We ran GW (G0W0 from r2SCAN) on trirutile zinc tantalate and found that its theoretical smallest direct gap is 4.423 eV. Experimentally, ZnTa2O6 (Pbcn) has a band gap of 4.36 eV.

When a (010)-oriented Ga3Al2P4Sb surface in Cm, no. 8 (5.9 Å thick) is calculated with HISS, the theoretical smallest direct gap is 1.354 eV.

We ran HSE on a (100)-oriented PbSn2Te3 surface in Immm, no. 71 (9.0 Å thick) and found that its theoretical smallest direct gap is 1.053 eV.

We ran DFT-LDA on NaCNS in Pnma, no. 62 and found that its theoretical smallest direct gap is 3.895 eV.

When CsAlSe2 in C2/c, no. 15 is calculated with HSE, the theoretical smallest direct gap is 3.766 eV.

We ran GGA-PBEsol on a (101)-oriented AuGaSe2 surface in P4_2/m, no. 84 (17.6 Å thick) and found that its theoretical smallest direct gap is 1.830 eV.

We ran HSE06+D3 on a sheet of Zr2Sn2S7Se in Pm (1 layer) and found that its theoretical smallest direct gap is 1.262 eV.

When a (010)-oriented potassium hexafluoroarsenate surface in C2/m, no. 12 (11.5 Å thick) is calculated with HISS, the theoretical smallest direct gap is 9.606 eV.

When BeZn2Te3 in P3m1, no. 156 is calculated with SCAN, the theoretical smallest direct gap is 2.021 eV.

We ran DFT-LDA on the (11-20) surface of Mg2Zn3STe4 in R3m (4.3 Å film) and found that its theoretical smallest direct gap is 2.794 eV.

When Ca3SiO4Br2 in P-1 is calculated with r2SCAN+rVV10, the theoretical smallest direct gap is 5.040 eV.

When a (100)-oriented Rb2HOBr surface in P2_1/m, no. 11 (13.1 Å thick) is calculated with mTASK (remark: doubtful: the result may have an error that comes from the set-up or the analysis), the theoretical smallest direct gap is 4.199 eV.

When a (110)-oriented SrSn2Se3 surface in Pmc2_1, no. 26 (11.3 Å thick) is calculated with HISS, the theoretical smallest direct gap is 1.414 eV.

When a free-standing 2D crystal of strontium dithionate in R3, no. 146 (3 layers thick) is calculated with rVV10, the theoretical smallest direct gap is 5.014 eV.

We ran HISS+SOC on AlHfNbO6 in P42nm and found that its theoretical smallest direct gap is 4.855 eV and its hole mass (harmonic mean over directions) is 1.776 m_e.

We ran DFT-LDA on a (100)-oriented Rb2NbO3F surface in I4mm, no. 107 (10.0 Å thick) and found that its theoretical smallest direct gap is 1.244 eV.